With r2SCAN+rVV10, we obtain for YAgTe2 (P3m1, #156) a shear elastic modulus of 13 GPa and a Young's modulus E of 35 GPa.
With r²SCAN, we obtain for ZnHfO3 (R3c, #161) a shear elastic modulus of 83 GPa and a Young's modulus E of 217 GPa.